Simulation summary

Q: What does rev-vdW-DF2 give for Cl loss from SiH₂Cl₂* to give SiH₂Cl* and Cl* on the Si-terminated (101̄2) facet of NbSi₂ already carrying 6.5 Br adatoms per nm² (slab cell with a surface area of 1.53 nm²) (remark: not checked against measurements; the surface itself rearranges; an adsorbed state may be short-lived)?
A: The reaction energy with each species adsorbed separately is 0.37 eV.